| Compound | Case | Theory | Remark | ¹⁷O NMR quadrupolar coupling parameter C_Q [MHz] | Asymmetry η_Q of the quadrupole coupling tensor |
|---|---|---|---|---|---|
| amorphous form of InGaZnO4 | O atom (bonded to 4 In; 2.43 Å from the defect) at an O vacancy (charge +2; the missing O was bonded to 3 In and 1 Zn; nearest metals In at 2.1 Å, Zn at 2.2 Å, In at 2.4 Å, In at 2.9 Å and Ga at 3.0 Å) | r2SCAN | such values missed their lab check; a learned potential made the glass | -2.42 | 0.60 |